HSE06 at r2SCAN's lattice gives Mg on Ga's site next to Mn on Ga's site in wurtzite GaN (P63mc) (charge -1, Cs symmetry, local vibrational mode: the 3rd highest of 4, in a phonon gap) (remark: its lab check passed, but had no case like this) a harmonic frequency ω of 364 cm-1.
DD-RSH-CAM predicts that La-site Mg (Mg$_\text{La}$) in hexagonal La$_{2}$O$_{3}$ (remark: this charge state isn't settled) has a closest magnesium–oxygen distance, charge state +3 of 1.97 Å and an off-center displacement of Mg (charge state +3) of 0.67 Å.
LAK on r2SCAN geometries gives an O atom (bonded to 3 Ga and 1 Zn at 1.85 to 2.07 Å) in non-crystalline In–Ga–Zn oxide with [In]:[Ga]:[Zn] = 1:4:1 (quenched, defect-free, sample ID 7) (remark: such values missed their lab check; a learned potential made the glass) an oxygen-17 quadrupolar coupling C_Q of -2.16 MHz.
DFT (PBEsol) gives calcium and tin co-doped zinc blende AlN, 25 at.% Ca and 25 at.% Sn on the cation sublattice (fully relaxed, single Al$_{24}$Ca$_{12}$Sn$_{12}$N$_{48}$ SQS) (remark: not checked against measurements) a relative energy (wurtzite phase = 0) of 68.1 meV per formula unit.
DFT (r2SCAN) gives an O atom (bonded to 3 In and 1 Ga; to 2 In and 1 Ga without the defect; 3.50 Å from the defect) at an O vacancy (charge 0; the missing O was bonded to 4 In; nearest metals In at 1.8 Å, In at 2.1 Å, In at 2.2 Å, In at 2.8 Å and In at 3.5 Å) in non-crystalline In–Ga–Zn oxide with [In]:[Ga]:[Zn] = 4:1:1 (remark: such values missed their lab check; a learned potential made the glass; includes a lasting rearrangement of the glass) an oxygen-17 quadrupolar coupling C_Q of 1.04 MHz and an EFG tensor asymmetry of 0.86.
rev-vdW-DF2 predicts that CH3 adsorbed on Al/Ru-terminated RuAl(110) (remark: this method missed its lab check on binding energies) has a harmonic Gibbs free energy of adsorption at 10 Pa and 200 °C of -0.99 eV, a harmonic Gibbs free energy of adsorption at 10 Pa and 300 °C of -0.74 eV and a harmonic Gibbs free energy of adsorption at 10 Pa and 400 °C of -0.50 eV.
LAK on r2SCAN geometries predicts that an O atom (bonded to 1 In and 2 Ga; 3.19 Å from the defect) at an O vacancy holding one H (charge -1; as H on metal; the missing O was bonded to 1 In and 2 Ga; nearest metals Ga at 1.6 Å, In at 1.7 Å, Ga at 2.2 Å, Ga at 3.3 Å and In at 3.4 Å) in amorphous ternary oxide containing indium and gallium in a mole ratio of 1 to 5 (remark: such values missed their lab check; a learned potential made the glass; metals trap two of the electrons, and in HSE06 such forms are almost never as stable as charge +1; includes a lasting rearrangement of the glass; the sign means little, as η is near 1) has an oxygen-17 quadrupolar coupling C_Q of -5.54 MHz.
hybrid DFT (HSE06) predicts that Hg on C's site in C (Fd-3m) (charge -1, spin 1/2, about C3v symmetry, nucleus: C with 3 C at 1.49 Å and 1 Hg at 1.96 Å, with the most spin) has a ¹³C Fermi contact term a of 68.2 MHz, a ¹³C anisotropic hyperfine parameter b (A∥ = a + 2b) of 52.7 MHz, a ∫(ρ↑ − ρ↓) dV over the atom's Voronoi cell of 0.421 electrons, a s-orbital spin population in the atom's PAW sphere of 0.019 electrons and a PAW-sphere p spin population of the atom of 0.285 electrons.
DFT (r2SCAN) gives an ordered substitutional alloy with Si occupying 1/8 of the P sites in InP (F-43m) (neutral In$_{8}$P$_{7}$Si supercell, space group F-43m, (111)[11-2] shear, all other stress components relaxed) a separation of the indium–phosphorus neighbours most extended by the load when sheared to 17.5% strain of 2.594 Å, a separation of the indium–phosphorus neighbours most extended by the load when sheared to 21% strain of 2.602 Å, a separation of the indium–phosphorus neighbours most extended by the load when sheared to 24.5% strain of 2.611 Å, a separation of the indium–phosphorus neighbours most extended by the load when sheared to 28% strain of 2.621 Å, a separation of the indium–phosphorus neighbours most extended by the load when sheared to 31.5% strain of 2.632 Å and a separation of the indium–phosphorus neighbours most extended by the load when sheared to 35% strain of 2.644 Å.
rev-vdW-DF2 predicts that Fe(C$_{7}$H$_{4}$F$_{6}$P)$_{2}$ in the solid state (molecular solid, C2/c, 2 f.u. per primitive cell) has a mean r(Fe–C) of 2.044 Å, a shortest non-bonded F...H distance between molecules of 2.42 Å, a shortest non-bonded P...H distance between molecules of 2.99 Å and a shortest intermolecular F···F distance of 2.84 Å.
HSE06 on r2SCAN geometries predicts that InN:Sn (P6₃mc) with [Sn] = 8.9×10²⁰ cm⁻³ (2.78% of In sites) (periodically doped with neutral impurities, r2SCAN cell parameters from before doping, excluding SOC) (remark: not checked against measurements) has a ΔE$_{VBM}$ (doped minus undoped, host cores aligned) of -0.038 eV, a valence-band-edge spectral weight after doping of 97 %, a Sn character of the VBM of 0.2 %, a conduction-band shift ΔE$_{c}$ relative to the undoped crystal, aligned at the host cores of -0.149 eV, an unfolded weight at the conduction band edge E$_{c}$ of 99 % and a Sn-projected weight of the conduction-band edge of 1.7 %.
hybrid DFT (HSE06) predicts that Ge-site Mn (Mn$_\text{Ge}$) in tetragonal GeO$_{2}$ (charge -1, spin 2, about D2h symmetry, nucleus: O with 3 Ge at 1.86 to 1.93 Å, 3.45 Å from the atom with the most spin, mean of 4 alike) has a ¹⁷O Fermi contact term of -0.56 MHz, an axial component of the ¹⁷O hyperfine tensor, (A∥ − A$_{iso}$)/2 of -0.26 MHz, a nuclear quadrupole coupling constant of ¹⁷O of 7.94 MHz, an asymmetry parameter of the electric-field-gradient (EFG) tensor of 0.06, a ∫(ρ↑ − ρ↓) dV over the atom's Voronoi cell of 0.002 electrons and a PAW-sphere p spin population of the atom of 0.001 electrons.
PBEsol on r2SCAN+rVV10 geometries gives a freestanding Hf$_{0.5}$Zr$_{0.5}$O$_{2}$ membrane with (100) faces and 6 cation layers, derived from the polar oIII polymorph (Pca2_1) (c-axis polar, Hf and Zr planes alternating, (1×2) cell, no adsorbates, 1 Zn substituted for Hf and 1 O vacancy in each 51 Å² cell, dopants in the cation layer just below the surface at the face of lower vacuum level before doping) (remark: not checked against measurements) a Zn substitution energy, wurtzite ZnO in, monoclinic HfO$_{2}$ out of 0.816 eV per Zn and a change in vacuum level difference upon doping (initially higher-E$_{vac}$ face minus initially lower-E$_{vac}$ face) of -0.35 eV.
DFT (r2SCAN) predicts that B-site Ga (Ga$_\text{B}$) in TaB$_{2}$ (P6/mmm) (remark: not checked against measurements; the ideal crystal is unstable in this method) has a solution energy of Ga relative to bulk Ga and bulk B of 3.87 eV.
hybrid DFT (HSE06) gives interstitial H atom in the vicinity of the a-La$_{2}$O$_{3}$/a-HfO$_{2}$ interface (in a-HfO$_{2}$ 2.6 Å from interface 1, bound to 1 O at charge +1, to 1 Hf + 2 La at charge -1, Fermi energy at the a-La$_{2}$O$_{3}$ valence-band edge, against the isolated H$_{2}$ molecule) (remark: one site in one model; its depth differs with its charge; not checked against measurements) a ΔH$_{f}$ (q = -1) of 3.25 eV.
HSE06-D3(BJ)//r2SCAN+rVV10 predicts that the etch step (*N)2(*NH)SiF + HF(g) + NH3(g) → (*N)(*NH)SiF2 + *NH + NH3(g) (HF breaking the Si-N back bond (to *N), with NH3 as the proton's relay) on F/NH-terminated β-Si$_{3}$N$_{4}$(0001) (6.0 F/nm², 6.0 NH/nm²) (in-plane cell area of 1.50 nm²) (remark: one edge is a state of the slab's back; the product has a lower form) has a theoretical thin-slab E$_{gap}$ incl. surface states after reaction and desorption of any volatile product of 5.03 eV, a highest occupied orbital energy ε$_{HOMO}$ of the slab relative to E$_{vac}$ (post-step, any volatile product removed) of -6.92 eV and a slab LUMO energy vs. vacuum after reaction, with any gas-phase product removed of -1.89 eV.
r2SCAN with semicore states predicts that a Zn atom (bonded to 4 O at 1.90 to 1.99 Å) (the lower in coupling of 2 such) in amorphous ternary oxide containing indium and zinc in a mole ratio of 1 to 2 (quenched, defect-free, sample ID 5) (remark: such values missed their lab check; a learned potential made the glass) has a zinc-67 quadrupolar coupling C_Q of 13.3 MHz.
LAK on r2SCAN geometries gives an O atom (bonded to 3 In and 1 Zn at 1.96 to 2.18 Å) in amorphous In-Ga-Zn oxide (In:Ga:Zn = 3:1:1) (defect-free, quenched sample 6) (remark: such values missed their lab check; a learned potential made the glass) an oxygen-17 quadrupolar coupling C_Q of 1.71 MHz.
DFT (r2SCAN) gives an In atom (with a share of the trapped electrons; neighbours O at 2.16, 2.18, 2.22, 2.33 and 2.50 Å; nearest metal In at 2.90 Å; 1.94 Å from the defect) at an O vacancy (charge 0; the missing O was bonded to 3 In; nearest metals In at 1.9 Å, In at 1.9 Å, In at 2.5 Å, In at 3.0 Å and Ga at 3.4 Å) in amorphous In-Ga-Zn oxide (In:Ga:Zn = 3:2:1) (remark: a learned potential made the glass) an increase in s-electron count within the atomic sphere relative to the same atom without the defect of 0.09.
HSE06-D3(BJ)//r2SCAN+rVV10 gives the reaction SnCl2(g) → SnCl2* (addition to dangling bonds; the Sn atom bridges the two sites) at the two atoms of one dimer (bare Ge and bare Ge) on 2×1-reconstructed Ge(001), otherwise H-terminated (surface supercell of 2.56 nm²) (remark: r2SCAN+rVV10 missed its lab check on barriers; a barrierless path may exist; a lower path may exist) an E$_{a}$ from the adsorbed state of 1.01 eV, a transition-state energy relative to the separated reactants of -1.02 eV and a barrier for the reverse reaction of 0.34 eV.
r2SCAN+rVV10 predicts that a dangling O bond (O bonded to only one Si) near the amorphous SiO$_{2}$/single-layer MoS$_{2}$ interface (in the amorphous SiO$_{2}$, 0.5 Å away from interface 1) (remark: one site in one model; includes a wider rearrangement of the stack; the same calculation in HSE06 missed its lab check) has an energy separation from the monolayer MoS$_{2}$ VBM up to the (+1/-1) transition level of 0.73 eV.
PBEsol on r2SCAN geometries predicts that vacancy-mediated Pt diffusion in V$_{2}$N (P-31m) (on the V sublattice, in a pair with one V vacancy) (remark: the same calculation in r2SCAN missed its lab check) has an extrinsic diffusion activation energy (fixed vacancy concentration) of 2.25 eV.
DFT (r2SCAN) gives interstitial Ir (Ir$_\text{i}$) in Mo$_{3}$Si (Pm-3n) a Bader charge on Ir of -2.21 e, a local magnetic moment on Ir of 0 μ_B, a trace of the relaxation volume tensor of 24.0 Å3, a shortest iridium-silicon distance of 2.13 Å and a shortest iridium-molybdenum distance of 2.48 Å.
ωB97X-D3(BJ) predicts that the product complex of the gas-phase ligand exchange Cu(dmap)2 + Al(CH3)2Cl → Cu(dmap)Cl + Al(dmap)(CH3)2 (doublet; dmap: 1-dimethylamino-2-propoxide) has an aluminum–oxygen distance for the bond that the reaction forms of 1.85 Å and an aluminum-oxygen bond order from Mayer analysis for the bond that the reaction forms of 0.88.
LC-ωPBE-D3(BJ)/SMD//B3LYP-D4 gives the aqueous cleavage of the B-N bond of B(NH$_{2}$)$_{2}$-NHB(NH$_{2}$)$_{2}$ (a cluster model of boron nitride) by water (extra explicit H2O: 3, medium: pure water, mechanism: associative) (remark: this method missed its lab check; in ωB97M-V/SMD it lies below a neighboring minimum, so is no barrier from that side) a relative free energy of the second transition structure (H transfer) at 25 °C, with the sum of the isolated reactants set to zero of 36.5 kJ/mol and a TS3 free energy referenced to the free reactants (H transfer, 25 °C) of 33.4 kJ/mol.
DD-r2SCAN gives Ga-site Au (Au$_\text{Ga}$) in zinc-blende GaP (F-43m) (most favourable atomic arrangement for each defect charge) (remark: not checked against measurements) a triply degenerate eigenvalue of the elastic dipole tensor (q = -2, E$_{F}$ = E$_{v}$, > 0 for dilatation of the crystal) of 2.0 eV.
DD-PBE0 on HSE06 geometries predicts that Al-site Ni (Ni$_\text{Al}$) in wurtzite AlN (P6$_{3}$mc) (charge -2, spin 1/2, about Cs symmetry, nucleus: N with 3 Al at 1.81 to 1.83 Å and 1 Ni at 2.07 Å, 2.07 Å from the atom with the most spin, mean of 2 alike) (remark: the sign means little, as η is near 1) has a ¹⁴N nuclear quadrupole coupling constant of 0.43 MHz.
BEEF-vdW on rev-vdW-DF2 geometries gives an ordered monolayer of the phosphonic acid C2H7O3P (R-PO(OH)2 → RPO3H* + ½ H2, R = ethyl) on bare Ta(110) (3.72 molecules per nm², 2 per cell) (remark: not checked against measurements) an average reaction energy per adsorbate (uncoated surface and gas as reference, negative = favourable) of -2.64 eV and a surface work function prior to functionalisation of 5.00 eV.
DD-r2SCAN + one-dimensional multiphonon theory with HSE06 coupling gives the Zn-vacancy pair (Zn$_\text{Ga}$–V$_\text{As}$) in cubic GaAs (total magnetization (μB): 1 for q = +1, 0 for q = 0, metastable minimum for q = 0) (remark: one charge is never the lowest (negative U); one vibration describes it poorly; such values missed their lab check badly, and real capture can be far faster) a direct non-radiative multiphonon capture cross-section for holes at 300 K, defect initially in charge state 0 of 4.6e-17 cm².
HSE06 on r2SCAN geometries gives interstitial Ga in a-SiCN:H with 21 at.% H (q = +2, midgap Fermi level, mean over the most stable site in each supercell) (remark: not checked against measurements; the glass is a bond-switching model; the guest binds to a flaw of the glass in some cells; the glass settled further in some cells) a solution energy (atomic Ga reference) of -0.95 eV.
r2SCAN+rVV10 predicts that an isolated Ge adatom on the 4H SiC(0001) surface in which each top Si atom carries a single H (remark: not checked against measurements; the adatom is metastable, as it's lower once it enters or rearranges the surface; it has partly or wholly broken a bond of the surface) has an adatom adsorption energy, E$_{ads}$ = E(slab+atom) − E(slab) − E(atom) of -1.540 eV.
binary-encounter-Bethe (BEB) theory on G0W0 levels//ωB97X-D3(BJ) gives gaseous SbEt3 (name: triethylantimony) (remark: not checked against measurements) an electron-impact ionisation rate coefficient for Maxwellian electrons at kT = 2 eV of 9.5e-16 m³/s, an electron-impact ionisation rate coefficient for Maxwellian electrons at kT = 3 eV of 6.5e-15 m³/s, an electron-impact ionisation rate coefficient for Maxwellian electrons at kT = 5 eV of 3.8e-14 m³/s and an electron-impact ionisation rate coefficient for Maxwellian electrons at kT = 10 eV of 1.8e-13 m³/s.